Simulation summary

Crystal & Symmetry & System & Functional & Calculated bandgap energy [eV] \\
\hline
cubic cesium lead trichloride & Pm-3m & under biaxial strain of -0.5% in the (001) plane & DFT (PBEsol) & 1.76 \\
AlGaS3 & Pmm2 & on the lattice of AlGaSe3 & HSE06 hybrid DFT & 2.59 \\